{"compound": "the gas-phase reaction MgCl(NHtBu) → MgCl + NHtBu", "method": "PBE0-D3(BJ)", "remark": "not checked against measurements", "bond dissociation enthalpy, ΔH_298 [kJ/mol]": 302.3, "reaction entropy at 298 K and 1 bar [J/(mol K)]": 161}
{"compound": "unsupported (112) nanosheet comprising 8 cationic layers of t-HfO2 (P42/nmc)", "system": "(a, b, c) = (3.6, 3.6, 5.2) Å for indexing, bare slab in a (2 × 1) simulation cell", "method": "r2SCAN+rVV10", "remark": "not checked against measurements; it may have no barrier to the lower form; only metastable", "diagonal component of the surface stress tensor along the 10.08 Å cell edge (tension positive) [N/m]": -2.41, "surface stress ⊥ 10.08 Å cell edge (+ tensile, − compressive) [N/m]": 6.64, "magnitude of the shear component of the surface stress along the 10.08 Å axis [N/m]": 0.06}
{"compound": "atomic iodine adsorbed as a layer on Ru(0001)", "system": "in-plane cell area 1.02 nm²", "method": "RPBE//rev-vdW-DF2", "E_form per adsorbate (mean, 1.0 nm⁻², I2(g) reference) [eV]": -1.98, "E_form per adsorbate (mean, 2.0 nm⁻², I2(g) reference) [eV]": -1.97, "E_form per adsorbate (mean, 2.9 nm⁻², I2(g) reference) [eV]": -1.95, "E_form per adsorbate (mean, 3.9 nm⁻², I2(g) reference) [eV]": -1.92, "E_form per adsorbate (mean, 4.9 nm⁻², I2(g) reference) [eV]": -1.81, "E_form per adsorbate (mean, 5.9 nm⁻², I2(g) reference) [eV]": -1.64}
{"compound": "single W adatom at a close-packed step on the Cu(100) surface", "method": "RPBE", "remark": "the adatom is metastable, as it's lower once it enters or rearranges the surface; functionals disagree on its spin", "adsorption energy difference between the foot of the step and the terrace (step minus terrace, negative if the step is favored) [eV]": -0.625}
{"compound": "Zr(NEtMe)4 adsorbed on a free monolayer of MoS2", "system": "molecular adsorption, coverage 0.72 nm⁻²", "method": "RPBE-D3//r2SCAN+rVV10", "remark": "not checked against measurements", "E_ads (negative for stable adsorption) [eV]": -1.02}
{"compound": "homogeneous gas-phase ligand metathesis ScCl3 + SiH3N(CH3)2 → Sc(N(CH3)2)Cl2 + SiH3Cl", "method": "ωB97X-D3(BJ)", "d(Sc-Cl) for the reacting bond of reactant 1 [Å]": 2.27, "Mayer's bond order for the reacting scandium-chlorine bond in the first-listed reactant": 1.09, "q_Hirshfeld(Sc) in the first reactant [e]": 0.70, "reacting Si-N bond distance in reactant 2 [Å]": 1.72, "Si–N Mayer bond order in the second reactant (reacting bond)": 1.11, "Hirshfeld charge at the Si center of the second reactant [e]": 0.34}
{"compound": "OH-terminated α-cristobalite SiO2(101), 4.9 single SiOH/nm²", "system": "reaction O-Hf(NEtMe)3* + MeNH2 → O-Hf(NHMe)(NEtMe)2* + HNEtMe (co-reactant's ligand exchange; following O-H* + Hf(NEtMe)4 → O-Hf(NEtMe)3* + HNEtMe; the grafted Hf is bonded to one O and one OH of the surface), A = 1.63 nm² per surface cell", "method": "rev-vdW-DF2//r2SCAN+rVV10", "remark": "not checked against measurements; other bonds change too", "reaction energy from separated reactants to separated products [eV]": -1.15, "reaction energy excluding product desorption (separated reactants to adsorbed products) [eV]": -0.70}
{"compound": "amorphous InGaZnO4 with a low mass density of 5.24 g cm⁻³", "system": "Ga atom (bonded to 4 O at 1.82 to 1.86 Å), melt-quench model no. 2, without defects", "method": "HSE06 on r2SCAN geometries", "remark": "such values missed their lab check; a learned potential made the glass", "NQCC C_Q for Ga-71 [MHz]": 9.1}